Crystal, Space group, Case, Theory, Remark, Result
monoclinic zirconium oxide, P2₁/c, substitutional Si impurity at the Zr site paired with a substitutional C impurity at the O site, hybrid DFT (HSE06), the host may rearrange around C_O–Si_Zr(+6); C_O–Si_Zr(+6) may not be converged; C_O(+6) may not be converged, association energy (positive means attraction) for (C_{O}–Si_{Zr})•••••• formed from C_{O}•••••• + Si_{Zr}× 2.03 eV
CaFe2O4-type Gd₂BaO₄, -, "neutral vacant O site, 4c position, (x, y, z) = (0.38, 0.25, 0.52), oxygen-rich environment", DFT (r2SCAN), -, formation energy before relaxation 6.98 eV; ΔM_tot 0.0 Bohr magnetons
α-quartz silicon dioxide, P3₂21, K interstitial paired with a substitutional Mg impurity at the Si site, DFT (r2SCAN), the host may rearrange around Mg_Si–K_i(+1); Mg_Si–K_i(+1) may not be converged; the host may rearrange around Mg_Si(0), association energy (positive means attraction) for (Mg_{Si}–Kᵢ)• formed from Mg_{Si}× + Kᵢ• 1.53 eV
CaV4O10, Pmm2, -, DFT (r2SCAN), -, magnetization M 0.00 μB per atom